non-crystalline SiO$_{2}$ with 4.1 surface OH groups per square nanometer, reaction [CH3O3S]* + Ru(EtCp)2 → EtCp* + [CH3O3S]Ru(EtCp) (Ru(EtCp)2 = bis(ethylcyclopentadienyl)ruthenium) at a full inhibitor layer of methanesulfonic acid (bound by MeSO3H + OH* → CH3SO3* + H2O; 3.4 per nm²), in-plane cell area 1.45 nm²; HSE06-D3(BJ)//r2SCAN+rVV10 (remark: not checked against measurements; from a constrained structure, not a true saddle; one patch of a glass that a learned potential made; the constraint may raise the top; the slab has a lower form); E$_{TS}$ relative to the separated reactants 3.10 eV; activation energy from the adsorbed state 3.94 eV